lanthanum niobium sulfide LaNbS4 (C2/c) / DFT-r2SCAN / average distance from the S site to its first coordination shell 2.392 Å